Simulation summary

Crystal & Symmetry & System & Functional & Remark & Result \\
\hline
monoclinic ZrO2 & P21/c & Al on Zr's site next to Ge on Zr's site, charge 0, spin 1/2, about C1 symmetry, nucleus: Zr with 7 O at 2.03 to 2.29 Å, 2.21 Å from the atom with the most spin & HSE06 & a lower, rearranged state exists; the isotropic part is numerically unsure by about 3 MHz; the isotropic part lacks core polarization & isotropic component of the ⁹¹Zr hyperfine tensor 4.12 MHz \\
reaction Hf(cyclo[C(CH2)CHCHCHCH])* → Hf* + cyclo[C(CH2)CHCHCHCH]* on Hf/N-terminated HfN(100) & - & - & harmonic transition-state theory on optB88-vdW//rev-vdW-DF2 & the same calculation in rev-vdW-DF2 missed its lab check on barriers; DFT didn't follow the whole path & log10 of the forward rate constant in s⁻¹ at 200 °C -3.2; log10 of the forward rate constant in s⁻¹ at 300 °C -0.4; log10 of the forward rate constant in s⁻¹ at 400 °C 1.6; base-10 logarithm of the per-site reverse rate constant in s⁻¹ at 300 °C and unit coverages 7.5 \\
bare (100) face of W & - & one impact of a neutral 15 eV He atom, normal incidence, aim line 1.86 Å off one topmost W and 1.91 Å off a second topmost W, 0 K & RPBE on r²SCAN geometries & not checked against measurements; a longer run might end differently; one trajectory, not a mean; too near zero to tell its sign & net energy change after the He impact: relaxed slab with the He plus whatever left it at rest, minus pristine slab plus free He 0.01 eV \\
Zn on Al's site near the interface of amorphous Al2O3 on amorphous InGa3Zn2O8 & - & 0.2 Å into the amorphous Al2O3 from interface 2, at a site bonded to 4 O & TASK & one site in one model; the glass itself may hold the carrier; involves a charge at which the stack's own anions bond to each other; the same calculation in HSE06 missed its lab check & +1/-1 CTL referenced to the VBM of amorphous InGa$_3$Zn$_2$O$_8$ 0.32 eV \\
amorphous In-Ga-Zn-O (In:Ga:Zn = 3:2:1) & - & O atom (bonded to 2 In and 1 Ga at 1.86 to 2.13 Å), undefected host, quenched structure no. 7 & r2SCAN & such values missed their lab check; a learned potential made the glass & ¹⁷O quadrupolar coupling constant C_Q 5.59 MHz; quadrupolar asymmetry parameter η$_Q$ 0.33 \\
thermal ALD of Ni2Si on Ni-terminated δ-Ni2Si(100) (axes b < a < c) from Ni(EtCp)2, then SiH2I2 & - & doses: 10 Pa for 2 s then 100 Pa for 10 s, with 5 s purges & a mean-field microkinetic model on optB88-vdW//rev-vdW-DF2 (worse than guessing on published processes) & this model missed its lab check; growth from the precursor alone may be false; the model has no sink for the precursor's carbon, so any that stays limits growth; some by-products' volatility is assumed; saturation is unsure, as dense layers rebuild the surface; no growth of Ni2Si, with solid SiC favoured; that may be false, as this functional puts deposition too far uphill & net Ni GPC at 100 °C 0.00 atoms/nm²; net Si GPC at 100 °C 0.0090 atoms/nm² \\
otherwise uncovered (10$\bar{1}$0) surface of AlN & - & reaction Ga(C2H5)3(g) + NH2* → NH(Ga(C2H5)2)* + C2H6(g) (exchange with a surface group; the two bonds swap partners) at a surface Al atom, H adsorbed on a neighbouring N atom, 1.23 nm² slab cell & ωB97M-V//r²SCAN+rVV10 & not checked against measurements; crowded by its periodic images & activation energy with respect to the adsorbed reactant 2.01 eV; apparent barrier referenced to separated reactants -0.19 eV; reverse barrier from the adsorbed products 1.82 eV \\
reaction of the F⁻ anion with the silicon nitride model compound SiF$_3$-NHSiF$_3$ to break the Si–N bond under aqueous conditions & - & associative attack at 1 molar etchant, with 3 more water molecules included explicitly & LC-ωPBE-D3(BJ)/SMD//B3LYP-D4 & this method missed its lab check & free energy of the Si–N bond-breaking transition state TS4 relative to the isolated reactants at 25 °C -40.9 kJ mol⁻¹; G(product complex) − G(separated reactants) at 25 °C -60.0 kJ mol⁻¹ \\
SiO$_2$/Si(110) stack & - & Si atom (bonded to 3 Si at 2.33 to 2.38 Å; 2.1 Å from the defect's centre; 3.0 Å into the Si from the interface) at a Si vacancy (charge -2; 2.9 Å into the Si from the interface) in a stack & PBEsol ΔSCF on HSE06 geometries & atoms' shifts narrowly missed their lab check; one small model of the interface; the frozen core made Si's shifts 12% too large in test molecules & Si 2p core-level shift relative to the mean binding energy inside defect-free Si -1.16 eV; initial-state term of the Si 2p XPS chemical shift, measured from the mean peak position within the Si layer of the defect-free model -1.04 eV; screening contribution to the Si 2p binding-energy shift with respect to the average inside the silicon without the defect -0.12 eV \\
supported Re_3 cluster on the θ-TaN(0001) surface with a complete NH layer in the next N positions & - & most stable cluster geometry obtained, surface reaction not included & PBEsol & the same calculation in r2SCAN+rVV10 missed its lab check; a much lower form may have been missed; rests on an intact structure that is metastable against reacting with the surface; an idealized termination & energy gain per atom on clustering of isolated adatoms (positive if clustering is favorable) 1.39 eV; detachment energy of one atom to an isolated adatom 2.98 eV; E$_{form}$ per atom (vs. bulk metal) 3.32 eV; energy released per atom on forming the adsorbed cluster from free gas-phase atoms (positive if exothermic) 5.46 eV \\
Ge vacancy near the interface of pseudomorphic Si on Si0.75Ge0.25(001) & - & distance into Si$_{0.75}$Ge$_{0.25}$ from interface 1: 7.5 Å, first coordination shell of 2 Ge and 2 Si & r2SCAN & one site in one model; includes a wider rearrangement of the stack; the same calculation in HSE06 missed its lab check & thermodynamic charge transition level ε(0/-1) referenced to the Si$_{0.75}$Ge$_{0.25}$ valence band maximum 0.30 eV \\
amorphous form of Ga$_2$O$_3$ & - & H atom (neighbours Ga at 1.55 Å (which has 3 O); nearest O at 2.30 and 2.65 Å) at an O vacancy holding two H (charge 0; as two H on metals; the missing O was bonded to 3 Ga; nearest metals Ga at 1.7 Å, Ga at 2.1 Å, Ga at 2.9 Å, Ga at 3.2 Å and Ga at 3.5 Å) & LAK on r²SCAN geometries & such values missed their lab check, which had only other elements; a learned potential made the glass & C_Q(²H) 0.077 MHz; quadrupolar asymmetry parameter η$_Q$ 0.13 \\
Ta atom occupying an Pd site in amorphous Pd$_{80}$Si$_{20}$ & - & sample mean, one value per site & r2SCAN & this method missed its lab check; a learned potential made the glass; some hops differ from the host atom's; sites were chosen for an easy hop of the host's atom & vacancy-mechanism activation energy referenced to Pd self-diffusion, ΔE$_m$ − E$_b$ with E$_b$ positive for attraction 0.34 eV \\
hydroxylated α-Al2O3(0001), with 15.3 bridging OH per nm² & - & surface O atom (bonded to 2 Al, and to Al of the adsorbate; accepting an H bond from O; level with the adsorbate-free surface's top heavy atom) beside the adsorbed product of the step O-AlMe(OiPr)* + H2O2 → O-Al(OMe)(OiPr)* + H2O (earlier: AlMe2(OiPr) monomer binds at O-H and loses Me as CH4), coverage 0.73 per nm² & r²SCAN+rVV10 & the product may have lower forms & shortest O–Al bond length 1.80 Å; longest O–Al bond length 1.90 Å; O(surface)-Al(adsorbate) bond distance 1.77 Å; H-to-acceptor distance in the hydrogen bond received from oxygen 2.21 Å \\
rhombohedral LaAlO$_3$ & R$\bar{3}$c & Co substituting for Al ($\mathrm{Co_{Al}}$), N↑ − N↓ equivalent to 1 μB at q = +1 and 0 μB at q = 0 & r2SCAN & such values missed their lab check & emission linewidth at 0 K for electron capture by the +1 charge state 0.48 eV \\
hexagonal GeO$_2$ & - & Y-N pair ($\mathrm{Y_{Ge}}$–$\mathrm{N_{O}}$), minimum-energy configuration at every charge state & HSE06 & the supercell may bias an open shell's anisotropy; not checked against measurements & lowest principal elastic dipole moment at charge 0 (positive sign: defect expands the lattice) -0.6 eV; second-largest principal component of the elastic dipole tensor for charge state 0 (positive if the defect expands the lattice) 4.7 eV; largest eigenvalue of the defect force-dipole tensor at charge 0 (positive when the defect expands the lattice) 12.5 eV \\
a regular C-C bond near the interface of SiO2 on the polar faces of 4H-SiC (model 4) & - & 1.1 Å into the 4H-SiC from interface 1, the Si face, (0001), of 4H-SiC against SiO2, total charge +1, reaction: among the atoms of C-H-C, a step that breaks C-H and forms C-C and O-H & HSE06 + transition-state theory with a kT/h prefactor & one path at one site in one model; a more direct path may be much lower; not checked against measurements & lg(k$_f$/s⁻¹), ZPE-corrected, at 125 °C -1.5; lg(k$_f$/s⁻¹), ZPE-corrected, at 400 °C 4.6 \\
amorphous oxide of In and Ga in the atomic ratio 2:1 & - & O atom (bonded to 2 In and 1 Ga; 3.75 Å from the defect) at interstitial H (charge +1; as a hydroxyl; nearest metals In at 2.4 Å, In at 2.4 Å, In at 2.7 Å, Ga at 2.7 Å and Ga at 2.9 Å) & r2SCAN & such values missed their lab check; a learned potential made the glass & ¹⁷O quadrupolar coupling constant C_Q 3.82 MHz; quadrupolar asymmetry parameter η$_Q$ 0.61 \\
lone Rh ad-atom on Re(0001) & - & - & RPBE & the same calculation in r2SCAN+rVV10 missed its lab check on barriers & ΔE$_{hop}$, easy direction 0.529 eV \\
wurtzite GaN & - & Ca-Be pair ($\mathrm{Ca_{Ga}}$–$\mathrm{Be_{Ga}}$), N↑ − N↓ equivalent to 0 μB at q = 0 and 1 μB at q = -1 & HSE06 & one vibration describes it poorly; from an extrapolated curve; such values missed their lab check & S (q = 0, from the q = -1 geometry) 26; S (q = -1, from the q = 0 geometry) 61 \\
hydroxylated α-cristobalite SiO$_2$(101) (single silanols, 4.9 OH/nm²) & - & band of the torsion of OH bonded to Si (mixed with the C-C stretch of CH3 bonded to C; N-Si stretch of SiH2 bonded to N and O; the higher in wavenumber of 2 such; one mode per cell) at the reacting site after the step O-SiMe3* + SiH2(NEt2)2 → O-SiH2(NEt2)* + SiMe3(NEt2) (earlier: SiMe3(NMe2) binds at O-H and loses NMe2 as HNMe2), simulation cell of 1.6 nm² & r²SCAN+rVV10 & the product may have lower forms & relative weight of the specified vibration in the band 20 % \\
Si–C bond scission by water in the low-k SiOCH cluster model Si(OH)$_3$–CH$_3$ under aqueous conditions & - & no-adduct direct mechanism, +1 explicit H2O, neat water & ωB97M-V/SMD//B3LYP-D4 & this method missed its lab check; the change with temperature is unreliable & Gibbs free energy barrier at 80 °C (largest rise from the reactants or any preceding minimum) 214.4 kJ mol⁻¹; log10 of the Eyring rate constant per bond (s⁻¹) in pure water at 80 °C -18.8; Gibbs free energy barrier at 160 °C (largest rise from the reactants or any preceding minimum) 226.0 kJ mol⁻¹; log10 of the Eyring rate constant per bond (s⁻¹) in pure water at 160 °C -14.3 \\
surface reaction Al(Me-amd)I2(ads) → Al(Me-amd)I(ads) + I(ads) on IrAl(110) with Al/Ir termination & - & Me-amd: N,N'-dimethylacetamidinate & RPBE//rev-vdW-DF2 & this method puts whole depositions too far uphill; an adsorbate has partly split & ΔE$_{rxn}$ (species adsorbed separately) -1.16 eV \\
hexagonal wurtzite Al$_{0.67}$Sc$_{0.33}$N(0001) slab between the Ti-terminated (111) surfaces of two TiN electrodes shorted together & - & 8 cation planes thick, ordered alloy with zigzag chains of the rarer cation, rock-salt TiN strained to fit the film, single domain, with 1/3 F added for each outermost cation at its top interface, at the bottom electrode & r²SCAN+rVV10 & this method missed its lab check; the electrode is strained by up to 5.6%; an interface reacted; a band edge is near the Fermi level in r2SCAN+rVV10, so carriers may spill into the film; includes any change in the interface's bonding & ΔΦ$_B$ for electrons (P away from electrode − P toward electrode) -1.21 eV; λ$_{eff}$ of the electrode/film interface -0.047 Å \\